Crystal & Symmetry & System & Functional & Remark & Formation energy [eV] \\
\hline
monoclinic indium nitrate (In(NO3)3) & No. 9 & neutral N monovacancy (VN), Wyckoff position 4a at (0.43, 0.44, 0.7), N-rich limit & r2SCAN & - & 2.2 \\
SmCoGe & Pnma & neutral Sm vacancy, Sm-rich & r2SCAN & - & 3.1 \\
monoclinic S3SeSi2 & No. 8 & neutral Se monovacancy (VSe), Se-rich growth conditions & r²SCAN+rVV10 & - & 2.1 \\
orthorhombic BaCCuF2O3 & No. 57 & neutral Cu monovacancy (VCu), Cu-rich growth conditions & r2SCAN & - & 2.7 \\
rhombohedral Al4Ge2NiY & No. 166 & neutral Ni monovacancy (VNi), Ni-rich growth conditions & r2SCAN & - & 2.9 \\
cubic calcium scandium germanate (Ca3Sc2Ge3O12) & No. 230 & neutral O monovacancy (VO), O-rich growth conditions & r2SCAN & - & 4.4 \\
monoclinic Ir3Si5 & No. 14 & neutral Si monovacancy (VSi), lattice site 4e, (x, y, z) = (0.35, 0.56, 0.51), at the Si-rich chemical potential & r2SCAN & - & 2.6 \\
orthorhombic barium manganese fluoride (BaMnF4) & No. 36 & neutral F monovacancy (VF), Wyckoff position 4a at (0, 0.46, 0.39), F-rich limit & r²SCAN+U & - & 6.0 \\
defect chalcopyrite cobalt thiogallate & - & neutral S monovacancy (VS), S-rich growth conditions & r2SCAN & - & 3.1 \\
orthorhombic MnPZr & No. 62 & neutral P monovacancy (VP), P-rich growth conditions & r2SCAN & - & 4.6 \\
SrMgSi & Pnma & neutral Mg vacancy, Mg-rich & r2SCAN & - & 1.4 \\
orthorhombic B7Fe2 & No. 55 & neutral B monovacancy (VB), 4h site at (0.05, 0.87, 0.5), B-rich conditions & r2SCAN & - & 1.3 \\
La2Fe2O3S2 & I4/mmm & neutral S vacancy, S-rich & r2SCAN & - & 3.0 \\
monoclinic As3Be2Ge2P & No. 5 & neutral Be monovacancy (VBe), Be-rich growth conditions & r2SCAN & - & 2.8 \\
tetragonal In5NdRh & No. 123 & neutral Nd monovacancy (VNd), Nd-rich growth conditions & r2SCAN & - & 2.7 \\
tetragonal Cu2O4Sc & No. 88 & neutral O monovacancy (VO), O-rich growth conditions & r2SCAN & - & 2.2 \\
tetragonal Cu2O2Sr & No. 141 & neutral O monovacancy (VO), O-rich growth conditions & r2SCAN & - & 4.2 \\
Heusler Pd2TiSn & Fm-3m & neutral Pd vacancy, Pd-rich & r2SCAN & Another defect let the crystal relax to a form that is 5 meV per atom lower, so the crystal may be unstable, though in a metal so small a gain may come from the sampling of k-points & 0.9 \\
Cr3GeN & P-421m & neutral Ge vacancy, Ge-rich & r2SCAN & - & 1.6 \\
hexagonal gallium selenide (GaSe) & No. 187 & neutral Ga monovacancy (VGa), 2g site at (0, 0, 0.08), under Ga-rich conditions & r²SCAN+rVV10 & - & 2.5 \\
PbSnS3 & Pnma & neutral Pb vacancy, Pb-rich & r²SCAN+rVV10 & - & 3.1 \\
α-ZnP2O6 & C2/c & neutral O vacancy, site 8f at 0.15 0.26 0.19, O-rich & r2SCAN & - & 4.3 \\
wolframite-type magnesium molybdate & No. 13 & neutral Mo monovacancy (VMo), Mo-rich growth conditions & r2SCAN & - & 13.2 \\
Cu3AsSe4 & I-42m & neutral Cu vacancy, site 2a at 0 0 0, Cu-rich & r2SCAN & - & 0.4 \\